First-principles data

Compound & Space group & Method & net spin moment [μB/atom] \\
\hline
Y$_{4}$P$_{2}$Te & R$\bar{3}$m, No. 166 & r²SCAN+rVV10 & 0.0 \\
TiMnAl & Amm2, No. 38 & r2SCAN & 0.2 \\
CuSnTeO$_{6}$ & C2/c, No. 15 & r2SCAN & 0.0 \\
Fe15Si & Pm-3m & r2SCAN & 2.4 \\
RbMnP2Se7 & P1 & r²SCAN+rVV10 & 0.4 \\
Ca2NiIr4P3 & P-4m2 & r2SCAN & 0.0 \\
TiNb$_{2}$O$_{6}$ & C2, No. 5 & r²SCAN+U & 0.0 \\
FeCo$_{3}$ & P4/mmm, No. 123 & r2SCAN & 2.1 \\
Zn$_{4}$MnS$_{5}$ & P3m1, No. 156 & r2SCAN & 0.0 \\
SrCoN & Pnma & r2SCAN & 0.6 \\
NaCoPO$_{4}$ & P2$_{1}$/c, No. 14 & r²SCAN+U & 0.0 \\
CoBe$_{3}$ & I4/mmm, No. 139 & r2SCAN & 0.2 \\
BaCa$_{3}$Rh & Pm$\bar{3}$m, No. 221 & r2SCAN & 0.0 \\
V$_{2}$Cr$_{2}$Al & C2/m, No. 12 & r2SCAN & 0.0 \\
CuPd$_{2}$Cl$_{6}$ & C2/c, No. 15 & r²SCAN+U+rVV10 & 0.0 \\
CsTl$_{2}$MnCl$_{5}$ & I4/mcm, No. 140 & r²SCAN+U+rVV10 & 0.0 \\